When Si substituting for As in CsZnAs in C2/m (1 in 12) is calculated with hybrid DFT (HSE06), the computed energy of the lowest unoccupied state relative to the highest occupied state is 0.000 eV.